Simulation summary

Calculations on monoclinic BiLaNa2Te4 in No. 10 with HSE yield a calculated smallest direct gap of 2.05 eV, a calculated band gap with SOC of 1.33 eV and a calculated smallest same-k valence-to-conduction gap with SOC of 1.40 eV. Calculations on orthorhombic GaTb4SbS9 in No. 41 with HSE (remark: 4f levels left out) yield a calculated smallest direct gap of 3.16 eV, a calculated band gap with SOC of 3.07 eV and a calculated smallest same-k valence-to-conduction gap with SOC of 3.09 eV. Measurements on GaTb4SbS9 (Aea2) find a band gap of 2.44 eV (orthorhombic). Calculations on monoclinic FeNF2 in No. 12 with HSE yield a calculated smallest direct gap of 4.15 eV. Calculations on monoclinic Pu2PaRb3Te6 in No. 12 with HSE yield a calculated smallest direct gap of 0.48 eV. With r2SCAN+rVV10, we obtain for cubic AuCaSrSb in No. 216 a calculated smallest direct gap of 0.80 eV and a calculated band gap with SOC of 0.42 eV. Calculations on orthorhombic NpFr2O3 in No. 36 with HSE yield a calculated smallest direct gap of 2.50 eV. With HSE, we obtain for Cs3NpO2Cl4 in C2/c a calculated smallest direct gap of 4.07 eV. With r²SCAN, we obtain for tetragonal HgMgCaF6 in No. 102 a calculated smallest direct gap of 3.94 eV and a calculated band gap with SOC of 3.48 eV. Calculations on triclinic CaLiP3O9 in No. 2 with HSE yield a calculated smallest direct gap of 7.77 eV and a calculated band gap with SOC of 7.74 eV. With HSE, we obtain for orthorhombic NiPS in No. 60 a calculated smallest direct gap of 2.03 eV and a calculated band gap with SOC of 1.93 eV. With r2SCAN+rVV10, we obtain for triclinic C34H35N3O2 in No. 1 a calculated smallest direct gap of 3.29 eV. With r²SCAN, we obtain for Ra2AmNbO6 in Fm-3m a calculated smallest direct gap of 0.39 eV and a calculated band gap with SOC of 0.31 eV. Calculations on monoclinic NpCu2Ag2S4 in No. 12 with r²SCAN yield a calculated smallest direct gap of 0.63 eV and a calculated band gap with SOC of 0.52 eV. Calculations on rhombohedral Ni2TmSbO6 in No. 146 with r2SCAN+U (remark: 4f levels left out) yield a calculated smallest direct gap of 3.31 eV and a calculated band gap with SOC of 3.20 eV. Calculations on rhombohedral NiZnF6 in No. 148 with HSE yield a calculated smallest direct gap of 3.69 eV and a calculated band gap with SOC of 3.69 eV. With r²SCAN, we obtain for hexagonal PbAs2O6 in No. 193 a calculated smallest direct gap of 3.45 eV and a calculated band gap with SOC of 2.95 eV.